{"compound": "reaction Al(Me-amd)(CH3)* → Al(CH3)* + Me-amd* on Ni(111)", "system": "Me-amd: N,N'-dimethylacetamidinate", "method": "rev-vdW-DF2", "remark": "this method missed its lab check", "activation barrier from the adsorbed reactant [eV]": 0.47}
{"compound": "SiF₂(ads) → SiF(ads) + F(ads) on the Ir(211) surface", "method": "rev-vdW-DF2", "remark": "this method missed its lab check", "activation barrier from the adsorbed reactant [eV]": 0.81, "energy of the transition state relative to the gas-phase reactant [eV]": -2.55}
{"compound": "Al(CH₃)Cl₂(ads) → Al(CH₃)Cl(ads) + Cl(ads) on the Mo(111) surface", "method": "RPBE//rev-vdW-DF2", "activation barrier from the adsorbed reactant [eV]": 0.35, "energy of the transition state relative to the gas-phase reactant [eV]": -2.08}
{"compound": "the reaction Ni(CH3N(CH3)CHCH(CH3)O)* → Ni* + CH3N(CH3)CHCH(CH3)O* on Ni/Si-terminated NiSi(111)", "method": "optB88-vdW//rev-vdW-DF2", "remark": "the same calculation in rev-vdW-DF2 missed its lab check", "activation barrier from the adsorbed reactant [eV]": 0.75}
{"compound": "SiHCl₂(ads) → SiHCl(ads) + Cl(ads) on Si-terminated RhSi(011) (MnP type, axes b < a < c)", "method": "rev-vdW-DF2", "remark": "this method missed its lab check", "activation barrier from the adsorbed reactant [eV]": 0.05}
{"compound": "ring-opening step C6(ring, ad) → C6(chain, ad) on the Al-terminated Al₃Ta(110) slab", "system": "chain-C6: a chain of bare carbon atoms, ring-C6: a ring of bare carbon atoms", "method": "r²SCAN+rVV10//rev-vdW-DF2", "remark": "the same calculation in rev-vdW-DF2 missed its lab check; the surface itself rearranges", "activation barrier from the adsorbed reactant [eV]": 0.58}
{"compound": "Ir(CH₂CHCH₂)(CO)₃(ads) → Ir(CH₂CHCH₂)(CO)₂(ads) + CO(ads) on mixed-terminated (Al/Ir) IrAl(110)", "method": "rev-vdW-DF2", "remark": "this method missed its lab check", "activation barrier from the adsorbed reactant [eV]": 0.51, "energy of the transition state relative to the gas-phase reactant [eV]": -3.10}
{"compound": "splitting of surface-bound SiH₂N(C(CH₃)(NCH₃))(CH₃) into surface-bound SiHN(C(CH₃)(NCH₃))(CH₃) and one hydrogen adatom on the (0001) face of cobalt", "method": "RPBE//rev-vdW-DF2", "activation barrier from the adsorbed reactant [eV]": 0.57}
{"compound": "surface reaction CNH(ads) → NH(ads) + C(ads) on Mo/N-terminated β-Mo₂N(001)", "method": "optB88-vdW//rev-vdW-DF2", "remark": "the same calculation in rev-vdW-DF2 missed its lab check; the program warned about an electronic state; the saddle has no imaginary mode on a rigid slab", "activation barrier from the adsorbed reactant [eV]": 1.35}
{"compound": "Rh(CH₂CHCH₂)₃* → Rh(CH₂CHCH₂)₂* + CH₂CHCH₂* on Rh(111) precovered with 12.7 H atoms/nm²", "system": "A = 1.57 nm²", "method": "RPBE//rev-vdW-DF2", "remark": "DFT didn't follow the whole path; the reactant is unbound in this method, so this means little", "activation barrier from the adsorbed reactant [eV]": 0.42}
{"compound": "elementary step CH₂OH* → CH₂* + OH* over the Si termination of C49-TiSi₂(021) indexed with a < c < b", "method": "rev-vdW-DF2", "remark": "this method missed its lab check; the surface itself rearranges", "activation barrier from the adsorbed reactant [eV]": 0.95}
{"compound": "PtO₂(ads) → PtO(ads) + O(ads) on the Pt(111) surface", "method": "rev-vdW-DF2", "remark": "this method missed its lab check", "activation barrier from the adsorbed reactant [eV]": 1.10, "energy of the transition state relative to the gas-phase reactant [eV]": -1.90}